Computed values

formula; system; method; remark; distance between Pb and its nearest neighbor O in the +1 charge state [angstrom]; displacement of Pb from the lattice site in charge state +1 [angstrom]; distance between Pb and its nearest neighbor O in the 0 charge state [angstrom]; displacement of Pb from the lattice site in charge state 0 [angstrom]; distance between Pb and its nearest neighbor O in the -2 charge state [angstrom]; displacement of Pb from the lattice site in charge state -2 [angstrom]
rhombohedral BaTiO3; Pb_Ti defect; hybrid DFT (HSE06); this charge state isn't settled; 2.10; 0.13; 2.11; 0.14; 2.30; 0.11